First-principles data

An Al interstitial defect (Al_i) in zinc-blende cadmium(II) telluride was studied in hybrid DFT (HSE06), where its distance from the Al atom to its nearest neighbour, Te (charge +3) equals 2.64 Å.